## AlCl3 on clean Ta-terminated θ-TaN(0001), adsorbed as the whole molecule, 1.12 per square nanometre
r2SCAN+rVV10 results
remark: the surface is metastable, as it has a lower form; at best metastable, as a reacted form is lower in r2SCAN+rVV10
shortest bond from adsorbate Cl to surface Ta: 2.75 Å
shortest bond from adsorbate Al to surface Ta: 2.76 Å
largest change in Al-Cl bond length on adsorption: 0.116 Å

## Cl2 adsorbed on bare Ta(110), coverage 0.81 per nm², reacted: split into 2 × Cl (on Ta), 1 Cl-Cl bond opened
RPBE results
shortest bond from adsorbate Cl to surface Ta: 2.61 Å